| formula | symmetry | case | theory | computed Eg [eV] |
|---|---|---|---|---|
| ordered Mo0.5W0.5S2 | - | 2D form, +6% biaxial strain in its plane | GFN1-xTB (tight binding) | 0.66 |
| CdPTe3 | C2/m | - | PBE+D3(BJ) | 0.32 |
| LuScO2Br2 | P4mm, No. 99 | - | PBE0 | 5.63 |
| BeHgZn2S4 | P3m1, No. 156 | - | SCAN | 1.37 |